DFT results

compound	symmetry	theory	remark	enthalpy of mixing ΔH_mix from the Cmc21 end members Cu2SiSe3 and Cu2GeSe3 [meV atom⁻¹]
ordered Cu2Si0.5Ge0.5Se3	Cm	vdW-DF-cx	doubtful: it includes the strain energy of another functional's geometry	0.072